First-principles data

Calculations on K2NiF4-type Ca₂SiO₄ (+0.8% uniaxial strain along [110]) with r²SCAN+D4 yield an εs of 15.
With HSE06, we obtain for GeHfO₄ (space group C222₁) an effective mass of electrons of 0.66 m_e.
Calculations on Hf₄CN₃ (space group Pmmm) with LDA yield an E_f of -1.9 eV atom⁻¹.
With HSE06, we obtain for La₃CoAl₃Si₂ (space group P6̄2m) a volume per atom of 21 Å^3/atom.
Calculations on ordered Mg₀.₁₂₅Cd₀.₈₇₅S (space group P3m1) with rSCAN (remark: doubtful: it includes the strain energy of another functional's geometry) yield an E_f of -0.9 eV atom⁻¹.
Calculations on anatase HfO₂ with r2SCAN yield a frequency of the lowest Γ-point optical mode (negative values denote imaginary frequencies) of 119.5 cm⁻¹.
Calculations on Ag₂Sc₄BiAsSe₄ (space group C222) with LDA yield a volume per atom of 27 Å^3/atom.
With LDA, we obtain for Cu₂HgSiSTeSe₂ (space group Cm) (remark: doubtful: it includes the strain energy of another functional's geometry) an E_f of -0.2 eV atom⁻¹.